Calculated properties

Task: estimate the r2SCAN result for an In atom (bonded to 5 O; 2.97 Å from the defect) at interstitial H (charge +1; as a hydroxyl; nearest metals In at 2.6 Å, In at 2.7 Å, In at 2.7 Å, In at 2.8 Å and In at 3.0 Å) in amorphous In-Zn oxide (In:Zn = 5:1) (remark: not checked against measurements; a learned potential made the glass; without the cell's charged background, about 0.2 eV higher per unit of positive charge; with the core hole its sign may differ).
Answer: initial-state In 1s binding-energy shift (relative to its element's mean in the defect-free film) 0.44 eV and initial-state In 1s binding-energy shift (relative to the same atom without the defect) 0.17 eV

Q: What does r2SCAN give for an In atom (bonded to 5 O; 3.83 Å from the defect) at an O vacancy (charge +2; the missing O was bonded to 3 In and 1 Zn; nearest metals In at 2.4 Å, In at 2.5 Å, In at 2.6 Å, Zn at 2.8 Å and In at 3.5 Å) in non-crystalline In–Ga–Zn oxide with [In]:[Ga]:[Zn] = 3:1:2 (remark: not checked against measurements; a learned potential made the glass; without the cell's charged background, about 0.2 eV higher per unit of positive charge; with the core hole its sign may differ)?
A: The initial-state In 1s binding-energy shift (relative to its element's mean in the defect-free film) is -0.07 eV and the initial-state In 1s binding-energy shift (relative to the same atom without the defect) is 0.03 eV.

Task: estimate the r2SCAN result for an In atom (with a share of the trapped electrons; neighbours O at 2.20, 2.24, 2.24, 2.32 and 2.39 Å; nearest metal Zn at 2.87 Å; 1.86 Å from the defect) at an O vacancy (charge 0; the missing O was bonded to 2 In, 1 Ga and 1 Zn; nearest metals Zn at 1.5 Å, In at 1.9 Å, Ga at 2.5 Å, In at 2.6 Å and Zn at 3.1 Å) in non-crystalline In–Ga–Zn oxide with [In]:[Ga]:[Zn] = 2:1:2 (remark: not checked against measurements; a learned potential made the glass; with the core hole its sign may differ).
Answer: initial-state In 1s binding-energy shift (relative to its element's mean in the defect-free film) 0.41 eV and initial-state In 1s binding-energy shift (relative to the same atom without the defect) 0.24 eV

Task: estimate the r2SCAN result for an In atom (bonded to 5 O; 3.55 Å from the defect) at an O vacancy holding one H (charge -1; as H on metal; the missing O was bonded to 3 In and 1 Zn; nearest metals Ga at 1.6 Å, In at 1.7 Å, In at 2.4 Å, Zn at 3.0 Å and In at 3.6 Å) in amorphous In-Ga-Zn oxide (In:Ga:Zn = 2:1:1) (remark: not checked against measurements; a learned potential made the glass; metals trap two of the electrons, and in HSE06 such forms are almost never as stable as charge +1; without the cell's charged background, about 0.2 eV higher per unit of positive charge; with the core hole its sign may differ).
Answer: initial-state In 1s binding-energy shift (relative to its element's mean in the defect-free film) 0.31 eV and initial-state In 1s binding-energy shift (relative to the same atom without the defect) 0.00 eV

Q: What does r2SCAN give for an In atom (bonded to 5 O; 3.56 Å from the defect) at an O vacancy holding one H (charge -1; as H on metal; the missing O was bonded to 4 In; nearest metals In at 2.2 Å, In at 2.2 Å, In at 2.2 Å, In at 2.3 Å and In at 3.6 Å) in non-crystalline In–Ga–Zn oxide with [In]:[Ga]:[Zn] = 10:1:1 (remark: not checked against measurements; a learned potential made the glass; it may ionize in a larger cell; metals trap two of the electrons, and in HSE06 such forms are almost never as stable as charge +1; without the cell's charged background, about 0.2 eV higher per unit of positive charge; with the core hole its sign may differ)?
A: The initial-state In 1s binding-energy shift (relative to its element's mean in the defect-free film) is 0.20 eV and the initial-state In 1s binding-energy shift (relative to the same atom without the defect) is -0.11 eV.

Task: estimate the r2SCAN result for an In atom (bonded to 6 O; to 5 O without the defect; 3.88 Å from the defect) at interstitial H (charge +1; as a hydroxyl; nearest metals In at 2.6 Å, In at 2.7 Å, In at 2.8 Å, In at 2.9 Å and In at 3.0 Å) in amorphous In-Ga-O with In:Ga = 3:1 (remark: not checked against measurements; a learned potential made the glass; includes a lasting rearrangement of the glass; without the cell's charged background, about 0.2 eV higher per unit of positive charge; with the core hole its sign may differ).
Answer: initial-state In 1s binding-energy shift (relative to its element's mean in the defect-free film) 0.14 eV and initial-state In 1s binding-energy shift (relative to the same atom without the defect) 0.09 eV

Q: What does r2SCAN give for an In atom (neighbours O at 2.04, 2.10, 2.13 and 2.25 Å; nearest metal In at 3.13 Å; 3.85 Å from the defect) at an O vacancy (charge +2; the missing O was bonded to 4 In; nearest metals In at 2.1 Å, In at 2.2 Å, In at 2.3 Å, In at 2.7 Å and In at 3.5 Å) in amorphous In2O3 (remark: not checked against measurements; a learned potential made the glass; the structure isn't a minimum in HSE06; includes a lasting rearrangement of the glass; without the cell's charged background, about 0.2 eV higher per unit of positive charge; with the core hole its sign may differ)?
A: The initial-state In 1s binding-energy shift (relative to its element's mean in the defect-free film) is 0.71 eV and the initial-state In 1s binding-energy shift (relative to the same atom without the defect) is 0.57 eV.

Q: What does r2SCAN give for an In atom (neighbours O at 2.03, 2.09, 2.11, 2.22 and 2.26 Å; nearest metal Zn at 3.07 Å; 2.07 Å from the defect) at an O vacancy (charge +2; the missing O was bonded to 3 In; nearest metals In at 2.1 Å, In at 2.2 Å, In at 2.2 Å, Zn at 3.0 Å and In at 3.2 Å) in amorphous InGaZnO4 (remark: not checked against measurements; a learned potential made the glass; without the cell's charged background, about 0.2 eV higher per unit of positive charge; with the core hole its sign may differ)?
A: The initial-state In 1s binding-energy shift (relative to its element's mean in the defect-free film) is 0.31 eV and the initial-state In 1s binding-energy shift (relative to the same atom without the defect) is 0.46 eV.

Q: What does r2SCAN give for an In atom (bonded to 5 O; 3.69 Å from the defect) at interstitial H (charge +1; as a hydroxyl; nearest metals Ga at 2.4 Å, Ga at 2.4 Å, In at 2.9 Å, In at 3.1 Å and Ga at 3.1 Å) in amorphous In-Ga-Zn oxide (In:Ga:Zn = 2:2:1) (remark: not checked against measurements; a learned potential made the glass; without the cell's charged background, about 0.2 eV higher per unit of positive charge; with the core hole its sign may differ)?
A: The initial-state In 1s binding-energy shift (relative to its element's mean in the defect-free film) is 0.08 eV and the initial-state In 1s binding-energy shift (relative to the same atom without the defect) is 0.05 eV.

Task: estimate the r2SCAN result for an In atom (bonded to 5 O and 1 H; to 6 O without the defect; 2.17 Å from the defect) at an O vacancy holding one H (charge +1; as H on metal; the missing O was bonded to 2 In, 1 Ga and 1 Zn; nearest metals Ga at 1.9 Å, In at 2.4 Å, In at 2.5 Å, Zn at 2.6 Å and In at 3.4 Å) in non-crystalline In–Ga–Zn oxide with [In]:[Ga]:[Zn] = 3:1:1 (remark: not checked against measurements; a learned potential made the glass; without the cell's charged background, about 0.2 eV higher per unit of positive charge; with the core hole its sign may differ).
Answer: initial-state In 1s binding-energy shift (relative to its element's mean in the defect-free film) 0.13 eV and initial-state In 1s binding-energy shift (relative to the same atom without the defect) 0.48 eV

Q: What does r2SCAN give for an In atom (bonded to 6 O; 3.55 Å from the defect) at an O vacancy holding one H (charge +1; as H on metal; the missing O was bonded to 2 In and 1 Ga; nearest metals In at 1.8 Å, In at 2.0 Å, Ga at 2.8 Å, In at 3.6 Å and Ga at 3.7 Å) in amorphous In-Ga-O with In:Ga = 1:1 (remark: not checked against measurements; a learned potential made the glass; includes a lasting rearrangement of the glass; without the cell's charged background, about 0.2 eV higher per unit of positive charge; with the core hole its sign may differ)?
A: The initial-state In 1s binding-energy shift (relative to its element's mean in the defect-free film) is -0.10 eV and the initial-state In 1s binding-energy shift (relative to the same atom without the defect) is -0.02 eV.

Q: What does r2SCAN give for an In atom (bonded to 5 O; 3.58 Å from the defect) at an O vacancy holding one H (charge -1; as H on metal; the missing O was bonded to 3 In; nearest metals In at 1.5 Å, In at 2.1 Å, In at 2.4 Å, Zn at 2.4 Å and In at 3.6 Å) in amorphous In-Zn oxide (In:Zn = 2:1) (remark: not checked against measurements; a learned potential made the glass; it may ionize in a larger cell; metals trap two of the electrons, and in HSE06 such forms are almost never as stable as charge +1; includes a lasting rearrangement of the glass; without the cell's charged background, about 0.2 eV higher per unit of positive charge; with the core hole its sign may differ)?
A: The initial-state In 1s binding-energy shift (relative to its element's mean in the defect-free film) is 0.30 eV and the initial-state In 1s binding-energy shift (relative to the same atom without the defect) is 0.06 eV.

Task: estimate the r2SCAN result for an In atom (bonded to 5 O; 3.56 Å from the defect) at interstitial H (charge -1; as H on metal; nearest metals Zn at 1.6 Å, Zn at 1.7 Å, Zn at 2.7 Å, Zn at 2.7 Å and Zn at 2.8 Å) in amorphous In-Zn-O with In:Zn = 1:5 (remark: not checked against measurements; a learned potential made the glass; usually not the lowest form at this charge; without the cell's charged background, about 0.2 eV higher per unit of positive charge; with the core hole its sign may differ).
Answer: initial-state In 1s binding-energy shift (relative to its element's mean in the defect-free film) 0.34 eV and initial-state In 1s binding-energy shift (relative to the same atom without the defect) -0.12 eV

Q: What does r2SCAN give for an In atom (bonded to 6 O; 3.58 Å from the defect) at an O vacancy holding two H (charge 0; as two H on metals; the missing O was bonded to 3 In and 1 Zn; nearest metals In at 2.1 Å, In at 2.1 Å, In at 2.1 Å, In at 3.3 Å and In at 3.8 Å) in non-crystalline In–Ga–Zn oxide with [In]:[Ga]:[Zn] = 4:1:1 (remark: not checked against measurements; a learned potential made the glass; includes a lasting rearrangement of the glass; with the core hole its sign may differ)?
A: The initial-state In 1s binding-energy shift (relative to its element's mean in the defect-free film) is -0.24 eV and the initial-state In 1s binding-energy shift (relative to the same atom without the defect) is -0.10 eV.

Task: estimate the r2SCAN result for an In atom (bonded to 4 O; to 5 O without the defect; 2.38 Å from the defect) at an O vacancy (charge 0; the missing O was bonded to 3 In and 1 Zn; nearest metals In at 2.0 Å, In at 2.4 Å, Zn at 2.6 Å, In at 2.8 Å and Zn at 3.4 Å) in amorphous In-Zn-O with In:Zn = 1:1 (remark: not checked against measurements; a learned potential made the glass; with the core hole its sign may differ).
Answer: initial-state In 1s binding-energy shift (relative to its element's mean in the defect-free film) 0.42 eV and initial-state In 1s binding-energy shift (relative to the same atom without the defect) -0.15 eV

Task: estimate the r2SCAN result for an In atom (bonded to 5 O; 4.00 Å from the defect) at an O vacancy holding one H (charge +1; as H on metal; the missing O was bonded to 2 In, 1 Ga and 1 Zn; nearest metals Ga at 1.7 Å, In at 2.1 Å, In at 2.6 Å, Zn at 2.6 Å and Ga at 3.7 Å) in non-crystalline In–Ga–Zn oxide with [In]:[Ga]:[Zn] = 1:3:2 (remark: not checked against measurements; a learned potential made the glass; without the cell's charged background, about 0.2 eV higher per unit of positive charge; with the core hole its sign may differ).
Answer: initial-state In 1s binding-energy shift (relative to its element's mean in the defect-free film) 0.32 eV and initial-state In 1s binding-energy shift (relative to the same atom without the defect) 0.01 eV